Crystal; System; Method; Remark; non-dissociative adsorption energy (negative if bound) [eV]
methylated amorphous SiO2 with 2.8 Si-CH3/nm² and 1.4 OH/nm² (model of SiOCH); "tricarbonyl(1,3-cyclohexadiene)ruthenium adsorbed on a full inhibitor layer of acetic acid (bound by AcOH + OH* → C2H3O2* + H2O; 0.7 per nm²), 1.45 nm² supercell"; r2SCAN+rVV10; "not checked against measurements; one patch of a glass that a learned potential made; the slab may have a lower form"; -0.59